{"compound": "Mg₂La₃ScZr₂O₂", "space_group": "Fmmm, #69", "method": "DFT-PBEsol", "volume [A^3/atom]": 21.5}
{"compound": "RhPt₂Sn₂", "space_group": "P-3m1, #164", "method": "DFT-HSE06", "remark": "without LO-TO splitting", "ω_max(Γ) [cm^-1]": 196}